GGA-PBEsol run on L12 Pt3Mg(110) surface finished: γ_surf = 1.98 J/m2
r²SCAN run on orthorhombic germanium dioxide (GeO2) (Pbcn), (101)-oriented surface finished: γ_surf = 1.46 J/m2